Be4MoO7 (F-43m) / DFT-r2SCAN / energy of formation -2.61 eV per atom
tetragonal Ag1 Al1 Cd2 S4 (I-42m) / DFT-r2SCAN / energy of formation -0.86 eV per atom
orthorhombic Cd2 Hg1 S2 Se1 (Imm2) / r²SCAN+rVV10 / energy of formation -0.58 eV per atom
rhombohedral Ga1 In1 Se2 (R3m) / DFT-r2SCAN / energy of formation -0.66 eV per atom